Task: estimate the SevenNet-l3i5 (machine-learned potential) result for delafossite silver indium oxide (R$\bar{3}$m, No. 166) (+3.6% shear strain between [11-20] and [0001]).
Answer: energy relative to the unstrained cell 0.700 meV/atom and shear stress 0.402 GPa

Q: What does PET-OMat-S (machine-learned potential) give for Pt$_4$Te (P$\bar{4}$2$_1$c, No. 114)?
A: The energy of formation is 0.05 eV per atom.